Formula & Space group & Case & Theory & Result & experimental value \\
\hline
monoclinic ordered Mg$_{0.5}$Cd$_{0.25}$Hg$_{0.25}$Te & Cm & +0.75% biaxial strain in the (001) plane & mBJ & calculated bandgap 1.77 eV & - \\
rhombohedral Ti$_3$InO$_6$ & R3 & - & DFT-PBEsol & D(E) averaged from about 0.2 eV below to about 0.2 eV above E$_F$ 0.548 states/eV per atom; spin polarisation in the vicinity of the Fermi level 42.58 %; maximum spin magnetic moment on a single atom 0.802 Bohr magnetons & - \\
α-CsCl & Pm-3m & - & DFT-PBE & calculated minimum direct energy gap 4.993 eV & band gap = 8.3 eV \\
tetragonal B$_7$N$_6$Sb & I$\bar{4}$m2 & - & DFT-PBEsol & formation energy from the elements -0.80 eV atom⁻¹ & - \\
orthorhombic Mn$_6$Pt$_5$Cu & Pmmm & -2.4% biaxial strain in the (010) plane & DFT-PBE & lattice constant a 2.843 angstrom; cell length b 7.197 angstrom; cell length c 8.555 angstrom; ρ$_{calc}$ 12.98 g/cm³; average nearest-neighbor distance 2.688 angstrom; distance from platinum to the closest atom in its first coordination shell 2.675 angstrom & - \\
CuAu-ordered Ga2PAs & P-4m2 & +0.5% biaxial strain in the (001) plane & PET-OMAD-S (machine-learned potential) & strain energy E$_s$ 0.362 meV per atom; average in-plane stress (tensile positive) 0.542 GPa & - \\
InGa3As3Sb & Pmm2 & - & PET-OMat-S (machine-learned potential) & formation energy from the elements -0.23 eV atom⁻¹ & - \\
Ca2NiNbO6 & P21/m & - & PBE+U & lattice constant a 5.461 angstrom; cell length b 7.764 angstrom; cell length c 5.635 angstrom; conventional-cell β 90.30 degrees & - \\